crystal, case, functional, remark, result
amorphous Si3N4 with 4.3 NH2 and 4.3 NH per nm², "C atom (in a molecule with no bond to the surface; bonded to 2 O and C) of intact adsorbed acetic acid, coverage 0.86 per nm²", r²SCAN ΔSCF on r²SCAN+rVV10 geometries, "not checked against measurements; one small patch, and a learned potential made the glass; the surface is metastable, as it has a lower form", initial-state part of the C 1s shift (relative to C bonded to 2 O and C in gaseous AcOH) -0.74 eV
bare Cu(111), "reaction Co(C5H5)(CO)* → Co(C5H5)* + CO* (further dissociation; following CoCp(CO)2 → Co(C5H5)(CO)* + CO*; the grafted Co is bonded to three Cu of the surface), 0.88 nm² cell", transition-state theory on r²SCAN+rVV10, not checked against measurements, log10 of the rate constant of crossing the barrier in s⁻¹ (100 °C) 2.6; log10 of the rate constant of crossing the barrier in s⁻¹ (200 °C) 4.9; log10 of the rate constant of crossing the barrier in s⁻¹ (300 °C) 6.4; log10 of the rate constant of crossing the barrier in s⁻¹ (400 °C) 7.4
wurtzite Al0.67Sc0.33N(0001) capacitor with short-circuited Mo(110) electrodes, "8 cation planes thick, ordered alloy with zigzag chains of the rarer cation, bcc Mo strained to fit the film, abrupt single-domain model, with Pt in place of the metal of the electrode's first plane at its top interface, at the top electrode", TASK on r²SCAN+rVV10 geometries, the same calculation in r2SCAN+rVV10 missed its lab check; an electrode reconstructed; includes any change in the interface's bonding, change in the electron barrier on polarization switching (pointing away from the electrode minus toward it) 0.39 eV
the reaction CH3CH(CH3)O* → CH3C(CH3)O* + H* on Si/Ti-terminated Ti5Si3(0001), -, harmonic transition-state theory on r²SCAN+rVV10//rev-vdW-DF2, "the same calculation in rev-vdW-DF2 missed its lab check on barriers; run without spin, with rev-vdW-DF2's change with spin added; the program warned about an electronic state; the barrier may be too low, as DFT didn't follow the whole path", "log10 of the forward rate constant in s⁻¹ (200 °C) 1.9; log10 of the forward rate constant in s⁻¹ (300 °C) 3.8; log10 of the forward rate constant in s⁻¹ (400 °C) 5.1; log10 of the backward rate constant in s⁻¹ (300 °C, per site at unit coverages) -1.6"